Calculated properties

tetragonal LaTeSe₂O(101) surface (#129), 7.9 Å film by HSE06 -> EA 3.98 eV